Computed values

[scalar-relativistic LDA] an isolated pair of neutral Ag and Hg atoms, lowest electronic state found, spin-unrestricted (remark: unlike r2SCAN's): net number of unpaired spins (0.5 Å apart) = 3
[scalar-relativistic r2SCAN] neutral Ge atom interacting with a neutral Nb atom in vacuum, lowest electronic state found, spin-unrestricted: net number of unpaired spins (0.3 Å apart) = 1, net number of unpaired spins (0.35 Å apart) = 1, net number of unpaired spins (0.4 Å apart) = 1, net number of unpaired spins (0.45 Å apart) = 1, net number of unpaired spins (0.5 Å apart) = 1, net number of unpaired spins (0.6 Å apart) = 1